First-principles data

## orthorhombic Y3SbO7 (space group No. 63)
r²SCAN results
mean Y on-site force constant: 215 N/m
mean Sb on-site force constant: 619 N/m
mean O on-site force constant: 203 N/m

## tetragonal Ba4ZrAs4 (space group No. 137)
r²SCAN+rVV10 results
F_vib(50 K): 19 meV atom⁻¹
F_vib(100 K): 12 meV atom⁻¹
F_vib(200 K): -18 meV atom⁻¹
F_vib(298 K): -59 meV atom⁻¹
F_vib(600 K): -229 meV atom⁻¹
F_vib(1000 K): -514 meV atom⁻¹

## tetragonal BaIn4 (space group No. 139)
r²SCAN results
mean Ba on-site force constant: 36 N/m
mean In on-site force constant: 70 N/m

## zinc blende GeSi (space group No. 216)
r²SCAN results
Fröhlich coupling constant α for electrons: 0.000
electron polaron binding energy Ep: 0.023 meV
electron polaron effective mass: 0.28 mₑ
Fröhlich electron-phonon coupling parameter for holes: 0.000
hole polaron stabilization energy: 0.022 meV
polaron-renormalized hole effective mass: 0.28 mₑ

## tetragonal Y2Ti2O5Te2 (space group No. 139), T/K = 600
r²SCAN+rVV10 results
cutoff frequency for 50% of the phonon heat transport: 56 cm-1
cutoff frequency for 90% of the phonon heat transport: 319 cm-1

## SrIrF6 (space group Fm-3m)
r²SCAN and HSE06 results
strongest IR peak position: 563 cm-1
absolute infrared intensity of the most intense band: 1819 km/mol
combined IR intensity of all vibrational modes: 2137 km/mol
frequency of the highest polar LO mode: 644 cm-1

## orthorhombic Mg2ZnF6 (space group No. 58)
r²SCAN results
Mg-projected mean phonon frequency: 339 cm-1
Zn-projected mean phonon frequency: 193 cm-1
F-projected mean phonon frequency: 308 cm-1

## monoclinic Pb(SCN)2 (space group No. 15)
r²SCAN+rVV10 results
phonon cutoff frequency: 2109 cm-1
maximum longitudinal phonon frequency at the Gamma point: 2109 cm-1
arithmetic mean of the phonon frequencies: 441 cm-1
ΘD from the first moment of the phonon DOS: 845 K
maximum phonon gap: 1247 cm-1
energy of zero-point lattice vibrations: 82.0 meV atom⁻¹